Simulation summary

| formula | space group | system | theory | remark | calculated band-gap energy [eV] | experiment |
|---|---|---|---|---|---|---|
| trigonal Fe₅Co | P3̄m1 | (112̄0) facet, 5.9 Å film | HSE06 | - | 0.00 | - |
| Sb4Se3Te3 | Immm | - | HLE17 | - | 0.00 | Sb2Se1.5Te1.5 (alloy): optical gap = 0.09 eV (optical properties) |
| NbRuGe | P-6m2 | (11-20) surface, 6.4 Å film | HSE06 | - | 0.00 | - |
| trigonal RaCd₂P₂ | P3̄m1 | - | N12-SX | - | 1.36 | - |
| rhombohedral YLuO₃ | R3c | (112̄0) facet, 11.4 Å film | r²SCAN | - | 3.73 | - |
| Cr₂Mn | - | (0001)-cut slab, about 12 Å thick ({111} on the underlying cubic axes) | MS1 | - | 0.00 | - |
| tetragonal Fe₅Co₃PtNi | P4mm | (110) facet, 5.8 Å film | HSE06 | - | 0.00 | - |
| orthorhombic RbO₄Br | Pnma | (100) facet, 4.7 Å film | HSE06 | - | 6.22 | - |
| tetragonal Co₄Fe₃Ni | P4̄m2 | - | HSE12s | - | 0.00 | - |
| monoclinic NbWSe₄ | Pm | - | HSE06+D3(BJ) | - | 0.00 | - |
| La3YN4 | Pm-3m | - | r²SCAN | doubtful: the gap is so narrow that the bands may be crossed or inverted | 0.11 | - |
| Mg₂InN | - | (112̄0)-cut slab, about 8 Å thick (on the ordered crystal's own axes) | HSE06 | - | 0.00 | - |
| hexagonal BaPd₂Ga | P6₃/mmc | (112̄0) facet, 8.8 Å film | HSEsol | - | 0.00 | - |
| tetragonal Ca₂AsH | P4/nmm | (100) facet, 6.5 Å film | GW (G₀W₀@r²SCAN) | - | 2.97 | - |
| Pt4In | Imma | (001) surface, 13.9 Å film | r²SCAN | - | 0.00 | - |
| monoclinic ordered La₂Br₂.₅Cl₀.₅ | C2/m | - | HSE06 | - | 0.00 | - |